Computed values

Q: What does r²SCAN give for Ge6Os7Sc4 (Im-3m, no. 229)?
A: The net magnetic moment μ is 0.1 μ_B/atom.

Q: What does r²SCAN give for AlSb (F-43m)?
A: The net magnetic moment μ is 0.0 μ_B/atom.